Calculated properties

DFT (r2SCAN) run on MnCo5Ga2 (space group I4/mmm, tetragonal) finished: maximum ρλ over the transport axes = 15.2 ×10⁻¹⁶ Ω m², degree of transport spin polarisation = 75 %